First-principles data

| Compound | Space group | Case | Method | Remark | Substitution energy [eV] |
|---|---|---|---|---|---|
| CoNi3Si2 | Pmc2_1, #26 | substitutional arsenic impurity at the silicon site (As_Si) (next to 4 Co and 6 Ni), substitution level 1/8 | DFT (PBEsol) | - | 1.22 |
| Ti2SiGe | C2/m, #12 | substitutional antimony impurity at the silicon site (Sb_Si), substitution level 1/7 | DFT (r2SCAN) | - | 0.37 |
| β-InSe | P63/mmc | I substituting for Se, 1 in 16 | r2SCAN+D3(BJ)-ATM | doubtful | 1.21 |
| Y2ScInN4 | I-4m2 | Sn substituting for In, 1 in 4 | RPBE | doubtful: it includes the strain energy of another functional's geometry | 0.81 |
| MgCu2 | R-3m, #166 | substitutional cadmium impurity at the magnesium site (Cd_Mg), -1.5% biaxial strain in the (111) plane, 1/8 doping | SevenNet-0 (machine-learned potential) | - | 0.32 |
| CdH2O2 | P-3m1 | Ca substituting for Cd, 1 in 9 | r2SCAN+rVV10 | - | -4.36 |
| Cu3AsSe4 | I-42m | Hg substituting for Cu (site 1 of 2), 1 in 12 | LAK | doubtful: it includes the strain energy of another functional's geometry | 1.06 |
| Hf4CN3 | R-3m | P substituting for N (site 1 of 2), 1 in 12 | SevenNet-0 (machine-learned potential) | - | 2.68 |
| HfZrSe2Te2 | P-3m1 | Nb substituting for Hf, 1 in 4 | rev-vdW-DF2 | - | 1.22 |
| CdGePAs | R3m | Se substituting for As, 1 in 7 | PET-OMat-S (machine-learned potential) | - | -1.03 |
| Li6CoCl8 | I4/mmm, #139 | substitutional zinc impurity at the lithium site (Zn_Li), substitution level 1/12 | DFT (PBE) | - | 2.32 |
| InGaAlP3 | P3m1, #156 | substitutional cadmium impurity at the indium site (Cd_In), substitution level 1/4 | DFT (PBEsol) | doubtful: it includes the strain energy of another functional's geometry | 0.92 |